With rev-vdW-DF2 on r2SCAN+rVV10 geometries, we obtain for single Ga atom on free-standing ML 1T-HfSe2 with a top-bottom Se vacancy pair at the shortest possible separation (remark: the same calculation in r2SCAN+rVV10 missed its lab check; may not be converged; the empty opening is metastable) a saddle-point energy for permeation relative to the free atom of -2.16 eV and an ETS for penetration vs. adatom on the pristine sheet of 0.09 eV.
Calculations on N (one atom) on suspended graphene with a 21.8° tilt boundary of pentagons and heptagons with HSE06-D3(BJ) on r2SCAN+rVV10 geometries (remark: r2SCAN+rVV10 missed the one such barrier measured; bonds of the sheet break open; partly strain, at r2SCAN+rVV10's lattice constant) yield a saddle-point energy for passage through the sheet relative to the isolated atom of -1.06 eV, a permeation transition-state energy relative to ½ N2 of 3.81 eV and a ΔETS (permeation, pristine-sheet adatom reference) of -0.66 eV.
Calculations on single Sc atom on free-standing ML 1T-PtSe2 with a top-bottom Se vacancy pair at the shortest possible separation with RPBE on r2SCAN+rVV10 geometries (remark: the same calculation in r2SCAN+rVV10 missed its lab check; may not be converged) yield a saddle-point energy for permeation relative to the free atom of -5.12 eV and an ETS for penetration vs. adatom on the pristine sheet of -1.57 eV.
With r2SCAN+rVV10, we obtain for one N atom on defective freestanding ML 1H-WS2 (single S vacancy in the top plane) (remark: r2SCAN+rVV10 missed the one such barrier measured; a lower path may be missing) a saddle-point energy for passage through the sheet relative to the isolated atom of 1.32 eV, a permeation transition-state energy relative to ½ N2 of 6.09 eV and a ΔETS (permeation, pristine-sheet adatom reference) of 2.23 eV.
Calculations on one Si atom on isolated single-sheet h-BN with a divacancy defect with RPBE-D3(0) on r2SCAN+rVV10 geometries (remark: r2SCAN+rVV10 missed the one such barrier measured; partly strain, at r2SCAN+rVV10's lattice constant) yield a saddle-point energy for passage through the sheet relative to the isolated atom of -7.63 eV and a ΔETS (permeation, pristine-sheet adatom reference) of -6.98 eV.
With RPBE on r2SCAN+rVV10 geometries, we obtain for a lone Nb atom on free-standing trigonal-prismatic (1H) monolayer MoS2 with two O replacing the stacked S pair of one column (remark: the same calculation in r2SCAN+rVV10 missed its lab check) a saddle-point energy for permeation relative to the free atom of -0.50 eV and an ETS for penetration vs. adatom on the pristine sheet of 1.66 eV.
With r2SCAN+rVV10, we obtain for one Cl atom on free-standing graphene with a single C vacancy whose 3 rim atoms are replaced by N (remark: r2SCAN+rVV10 missed the one such barrier measured; bonds of the sheet break open) a saddle-point energy for passage through the sheet relative to the isolated atom of 4.32 eV, a permeation transition-state energy relative to ½ Cl2 of 5.60 eV and a ΔETS (permeation, pristine-sheet adatom reference) of 5.20 eV.
Calculations on an isolated Pt atom on suspended defect-free single-layer 2H-WSe2, strained 2% biaxially in tension with RPBE on r2SCAN+rVV10 geometries (remark: the same calculation in r2SCAN+rVV10 missed its lab check; the top is a crossing of two electronic states) yield a saddle-point energy for permeation relative to the free atom of 0.20 eV.
Calculations on one Zr atom on free-standing pristine monolayer InSe with rev-vdW-DF2 on r2SCAN+rVV10 geometries (remark: the same calculation in r2SCAN+rVV10 missed its lab check; may not be converged; the highest hop lies on one face, not in the crossing) yield a saddle-point energy for permeation relative to the free atom of -2.57 eV.
Calculations on Zr adatom on freestanding 1T-PtSe2 (monolayer) with an isolated Pt vacancy with RPBE on r2SCAN+rVV10 geometries (remark: the same calculation in r2SCAN+rVV10 missed its lab check; may not be converged; the atom pulls one of the sheet's from its place) yield a saddle-point energy for permeation relative to the free atom of -5.46 eV and an ETS for penetration vs. adatom on the pristine sheet of -2.17 eV.
With rev-vdW-DF2 on r2SCAN+rVV10 geometries, we obtain for one Nb atom on a perfect, vacancy-free 1T-PtS2 ML sheet (freestanding) (remark: the same calculation in r2SCAN+rVV10 missed its lab check) a saddle-point energy for permeation relative to the free atom of -4.73 eV.
With RPBE-D3(0) on r2SCAN+rVV10 geometries, we obtain for single H atom on free-standing 1L h-BN with a four-atom vacancy of one B plus its three first neighbours (remark: r2SCAN+rVV10 missed the one such barrier measured; bonds of the sheet break open; partly strain, at r2SCAN+rVV10's lattice constant) a saddle-point energy for passage through the sheet relative to the isolated atom of -1.28 eV, a permeation transition-state energy relative to ½ H2 of 1.00 eV and a ΔETS (permeation, pristine-sheet adatom reference) of -1.24 eV.
Calculations on single F atom on free-standing 1L h-BN with a four-atom vacancy of one N plus its three first neighbours with RPBE-D3(0) on r2SCAN+rVV10 geometries (remark: r2SCAN+rVV10 missed the one such barrier measured; bonds of the sheet break open; partly strain, at r2SCAN+rVV10's lattice constant) yield a saddle-point energy for passage through the sheet relative to the isolated atom of -2.39 eV, a permeation transition-state energy relative to ½ F2 of -1.41 eV and a ΔETS (permeation, pristine-sheet adatom reference) of -0.59 eV.
Calculations on single Nb atom on freestanding h-BN monolayer with a 21.8° tilt grain boundary of pentagon-heptagon (5-7) pairs containing N-N bonds with r2SCAN+rVV10 (remark: this method missed its lab check; the highest hop lies on one face, not in the crossing) yield a saddle-point energy for permeation relative to the free atom of -0.10 eV, an energy relative to bulk Nb at the transition state for passing through of 6.66 eV and an ETS for penetration vs. adatom on the pristine sheet of 0.83 eV.
Calculations on one Pt atom on free-standing monolayer 1H-MoS2 with two S vacancies, one in each face and as close as they can be, at 4% biaxial tension with rev-vdW-DF2 on r2SCAN+rVV10 geometries (remark: the same calculation in r2SCAN+rVV10 missed its lab check; may not be converged) yield a saddle-point energy for permeation relative to the free atom of -5.26 eV and an ETS for penetration vs. adatom on the pristine sheet of -1.89 eV.